Simulation summary

According to r2SCAN+rVV10, elpasolite cesium sodium indium chloride has a one-dimensional rms displacement of Cs atoms at 0 K of 0.051 angstrom, a one-dimensional rms displacement of Na atoms at 0 K of 0.069 angstrom, a one-dimensional rms displacement of In atoms at 0 K of 0.040 angstrom and a one-dimensional rms displacement of Cl atoms at 0 K of 0.067 angstrom. At the r2SCAN level, Cs3MnH5 [I4/mcm] shows a one-dimensional rms displacement of Cs atoms at 0 K of 0.054 angstrom, a one-dimensional rms displacement of Mn atoms at 0 K of 0.060 angstrom and a one-dimensional rms displacement of H atoms at 0 K of 0.183 angstrom. At the r2SCAN level, half-Heusler DyNiSb shows a one-dimensional rms displacement of Dy atoms at 0 K of 0.031 angstrom, a one-dimensional rms displacement of Ni atoms at 0 K of 0.044 angstrom and a one-dimensional rms displacement of Sb atoms at 0 K of 0.033 angstrom. At the r2SCAN level, NaCa2Al2(PO4)2(OH)F4·2H2O [P21/m] shows a one-dimensional rms displacement of Na atoms at 0 K of 0.065 angstrom, a one-dimensional rms displacement of Ca atoms at 0 K of 0.048 angstrom, a one-dimensional rms displacement of Al atoms at 0 K of 0.044 angstrom, a one-dimensional rms displacement of H atoms at 0 K of 0.124 angstrom, a one-dimensional rms displacement of P atoms at 0 K of 0.040 angstrom and a one-dimensional rms displacement of O atoms at 0 K of 0.058 angstrom. According to r2SCAN+rVV10, PSe [P2_1/c] has a one-dimensional rms displacement of P atoms at 0 K of 0.057 angstrom and a one-dimensional rms displacement of Se atoms at 0 K of 0.053 angstrom. According to r2SCAN+U+rVV10, NiS2O6F2 [P-3] has a one-dimensional rms displacement of Ni atoms at 0 K of 0.044 angstrom, a one-dimensional rms displacement of S atoms at 0 K of 0.044 angstrom, a one-dimensional rms displacement of O atoms at 0 K of 0.063 angstrom and a one-dimensional rms displacement of F atoms at 0 K of 0.068 angstrom. At the r2SCAN level, double perovskite Sr2DyNbO6 shows a one-dimensional rms displacement of Sr atoms at 0 K of 0.042 angstrom, a one-dimensional rms displacement of Dy atoms at 0 K of 0.030 angstrom, a one-dimensional rms displacement of Nb atoms at 0 K of 0.031 angstrom and a one-dimensional rms displacement of O atoms at 0 K of 0.060 angstrom. According to r2SCAN, cesium iodate [R3m] has a one-dimensional rms displacement of Cs atoms at 0 K of 0.047 angstrom, a one-dimensional rms displacement of I atoms at 0 K of 0.039 angstrom and a one-dimensional rms displacement of O atoms at 0 K of 0.074 angstrom. At the r2SCAN level, Al2CrS4 [P-1] shows a one-dimensional rms displacement of Al atoms at 0 K of 0.053 angstrom, a one-dimensional rms displacement of Cr atoms at 0 K of 0.056 angstrom and a one-dimensional rms displacement of S atoms at 0 K of 0.049 angstrom. According to r2SCAN+rVV10, barium trisulfide [Aea2] has a one-dimensional rms displacement of Ba atoms at 0 K of 0.045 angstrom and a one-dimensional rms displacement of S atoms at 0 K of 0.063 angstrom. At the r2SCAN level, Cu2SnSeS2 [Cmc21] shows a one-dimensional rms displacement of Cu atoms at 0 K of 0.054 angstrom, a one-dimensional rms displacement of Sn atoms at 0 K of 0.040 angstrom, a one-dimensional rms displacement of Se atoms at 0 K of 0.043 angstrom and a one-dimensional rms displacement of S atoms at 0 K of 0.052 angstrom. According to r2SCAN+U, Fe2V(PO4)3 [C2/c] has a one-dimensional rms displacement of Fe atoms at 0 K of 0.040 angstrom, a one-dimensional rms displacement of V atoms at 0 K of 0.040 angstrom, a one-dimensional rms displacement of P atoms at 0 K of 0.039 angstrom and a one-dimensional rms displacement of O atoms at 0 K of 0.060 angstrom. According to r2SCAN+rVV10, Zr3TiS8 [R-3m] has a one-dimensional rms displacement of Zr atoms at 0 K of 0.044 angstrom, a one-dimensional rms displacement of Ti atoms at 0 K of 0.052 angstrom and a one-dimensional rms displacement of S atoms at 0 K of 0.051 angstrom. According to r2SCAN+rVV10, Cs2SiS3 [C2/m] has a one-dimensional rms displacement of Cs atoms at 0 K of 0.052 angstrom, a one-dimensional rms displacement of Si atoms at 0 K of 0.053 angstrom and a one-dimensional rms displacement of S atoms at 0 K of 0.063 angstrom. At the r2SCAN level, AuRhS2 [C2/c] shows a one-dimensional rms displacement of Au atoms at 0 K of 0.038 angstrom, a one-dimensional rms displacement of Rh atoms at 0 K of 0.032 angstrom and a one-dimensional rms displacement of S atoms at 0 K of 0.044 angstrom. According to r2SCAN, Mg3CdS4 [P-43m] has a one-dimensional rms displacement of Mg atoms at 0 K of 0.060 angstrom, a one-dimensional rms displacement of Cd atoms at 0 K of 0.045 angstrom and a one-dimensional rms displacement of S atoms at 0 K of 0.054 angstrom. According to r2SCAN, MgTiSiO5 [Cc] has a one-dimensional rms displacement of Mg atoms at 0 K of 0.056 angstrom, a one-dimensional rms displacement of Ti atoms at 0 K of 0.040 angstrom, a one-dimensional rms displacement of Si atoms at 0 K of 0.040 angstrom and a one-dimensional rms displacement of O atoms at 0 K of 0.056 angstrom. At the r2SCAN level, A-site-ordered perovskite SrCu3Sn4O12 shows a one-dimensional rms displacement of Sr atoms at 0 K of 0.037 angstrom, a one-dimensional rms displacement of Cu atoms at 0 K of 0.039 angstrom, a one-dimensional rms displacement of Sn atoms at 0 K of 0.029 angstrom and a one-dimensional rms displacement of O atoms at 0 K of 0.054 angstrom. At the r2SCAN+rVV10 level, 3R-molybdenum sulfide selenide shows a one-dimensional rms displacement of Mo atoms at 0 K of 0.032 angstrom, a one-dimensional rms displacement of Se atoms at 0 K of 0.037 angstrom and a one-dimensional rms displacement of S atoms at 0 K of 0.045 angstrom. At the r2SCAN level, Cu4ZnFeGe2S8 [Amm2] shows a one-dimensional rms displacement of Cu atoms at 0 K of 0.052 angstrom, a one-dimensional rms displacement of Zn atoms at 0 K of 0.048 angstrom, a one-dimensional rms displacement of Fe atoms at 0 K of 0.047 angstrom, a one-dimensional rms displacement of Ge atoms at 0 K of 0.040 angstrom and a one-dimensional rms displacement of S atoms at 0 K of 0.049 angstrom. According to r2SCAN, CaCl2-type platinum dioxide has a one-dimensional rms displacement of Pt atoms at 0 K of 0.023 angstrom and a one-dimensional rms displacement of O atoms at 0 K of 0.049 angstrom. According to r2SCAN+U, Sr2NiTeO6 [P21/c] has a one-dimensional rms displacement of Sr atoms at 0 K of 0.040 angstrom, a one-dimensional rms displacement of Ni atoms at 0 K of 0.039 angstrom, a one-dimensional rms displacement of Te atoms at 0 K of 0.027 angstrom and a one-dimensional rms displacement of O atoms at 0 K of 0.059 angstrom. According to r2SCAN, BaMgZnS3 [Cmcm] has a one-dimensional rms displacement of Ba atoms at 0 K of 0.042 angstrom, a one-dimensional rms displacement of Mg atoms at 0 K of 0.062 angstrom, a one-dimensional rms displacement of Zn atoms at 0 K of 0.046 angstrom and a one-dimensional rms displacement of S atoms at 0 K of 0.053 angstrom. According to r2SCAN+U, Sr2Mn2O5 [Pbam] has a one-dimensional rms displacement of Sr atoms at 0 K of 0.039 angstrom, a one-dimensional rms displacement of Mn atoms at 0 K of 0.036 angstrom and a one-dimensional rms displacement of O atoms at 0 K of 0.058 angstrom. According to r2SCAN, cubic Laves phase ThRu2 has a one-dimensional rms displacement of Th atoms at 0 K of 0.035 angstrom and a one-dimensional rms displacement of Ru atoms at 0 K of 0.041 angstrom. At the r2SCAN level, CoAuS2 [R-3m] shows a one-dimensional rms displacement of Co atoms at 0 K of 0.036 angstrom, a one-dimensional rms displacement of Au atoms at 0 K of 0.039 angstrom and a one-dimensional rms displacement of S atoms at 0 K of 0.043 angstrom. According to r2SCAN, Zn3TeS2 [Cc] has a one-dimensional rms displacement of Zn atoms at 0 K of 0.048 angstrom, a one-dimensional rms displacement of Te atoms at 0 K of 0.038 angstrom and a one-dimensional rms displacement of S atoms at 0 K of 0.050 angstrom. At the r2SCAN level, Eu2BrClF2 [P4mm] shows a one-dimensional rms displacement of Eu atoms at 0 K of 0.037 angstrom, a one-dimensional rms displacement of Br atoms at 0 K of 0.046 angstrom, a one-dimensional rms displacement of Cl atoms at 0 K of 0.060 angstrom and a one-dimensional rms displacement of F atoms at 0 K of 0.063 angstrom. According to r2SCAN, CuAl2O4 [I41/amd] has a one-dimensional rms displacement of Cu atoms at 0 K of 0.046 angstrom, a one-dimensional rms displacement of Al atoms at 0 K of 0.043 angstrom and a one-dimensional rms displacement of O atoms at 0 K of 0.049 angstrom. According to r2SCAN+rVV10, Rb2(N3)I [P4/mbm] has a one-dimensional rms displacement of Rb atoms at 0 K of 0.055 angstrom, a one-dimensional rms displacement of N atoms at 0 K of 0.075 angstrom and a one-dimensional rms displacement of I atoms at 0 K of 0.049 angstrom. At the r2SCAN level, Sm3(BO3)S3 [P-1] shows a one-dimensional rms displacement of Sm atoms at 0 K of 0.033 angstrom, a one-dimensional rms displacement of B atoms at 0 K of 0.053 angstrom, a one-dimensional rms displacement of O atoms at 0 K of 0.058 angstrom and a one-dimensional rms displacement of S atoms at 0 K of 0.050 angstrom. According to r2SCAN, Lu6Ge4O17 [P2/c] has a one-dimensional rms displacement of Lu atoms at 0 K of 0.030 angstrom, a one-dimensional rms displacement of Ge atoms at 0 K of 0.034 angstrom and a one-dimensional rms displacement of O atoms at 0 K of 0.057 angstrom.